Computed values

Compound; Symmetry; Method; ΔE relative to the C2/m ordered structure (50% unlike pairs) [meV/atom]
Mg2ZnO3; C2/m; DFT-PBEsol; 4.611